Simulation summary

rev-vdW-DF2 predicts that CH3CH(CH3)OH* → CH3CH(CH2)OH* + H* on Ir(111) precovered with 2.9 PF3/nm² (1.03 nm² cell) has a d(C–H) at the transition state for the bond being cleaved of 1.47 angstrom, a ν_imag of the transition state (magnitude, slab frozen) of 784 1/cm, a net Bader charge of the adsorbate at the transition state of 0.17 e and a ΔZPE‡ (forward) of -0.12 eV.
rev-vdW-DF2 gives the elementary step Mo((CH3)3CN)2Cl2* → Mo(CH3C(CH2)(CH3)N)((CH3)3CN)Cl2* + H* on an Si-precovered (11.4 nm⁻²) Mo(110) slab (1.75 nm² cell) (remark: the surface itself rearranges) a d(C–H) at the transition state for the bond being cleaved of 1.42 angstrom, a ν_imag of the transition state (magnitude, slab frozen) of 1244 1/cm, a net Bader charge of the adsorbate at the transition state of -2.41 e and a ΔZPE‡ (forward) of -0.17 eV.
rev-vdW-DF2 predicts that the reaction Ru(acac)2(CO)2* → Ru(CH3C(O)CHC(CH2)O)(acac)(CO)2* + H* on Ru(0001) precovered with 5.7 NH per nm² (1.59 nm² cell, acac: acetylacetonate) has a d(C–H) at the transition state for the bond being cleaved of 1.43 angstrom, a ν_imag of the transition state (magnitude, slab frozen) of 800 1/cm, a net Bader charge of the adsorbate at the transition state of -1.23 e and a ΔZPE‡ (forward) of -0.14 eV.